First-principles data

Compound & Symmetry & Case & Theory & Remark & Isotropic ⁷⁵As hyperfine coupling a [MHz] & Axial ⁷⁵As hyperfine coupling b (A∥ = a + 2b) [MHz] \\
\hline
zinc-blende gallium(III) arsenide & #216 & defect pair of an O-for-As substitution and a Si-for-Ga substitution, charge -1, spin 1/2, about Cs symmetry, nucleus: As with 4 Ga at 2.43 to 2.53 Å, 2.53 Å from the atom with the most spin, mean of 2 alike & hybrid DFT (HSE06) & this charge is never the stable one; the isotropic part lacks core polarization; in a test radical the isotropic part was over 25% off the all-electron value & 112 & 10.2 \\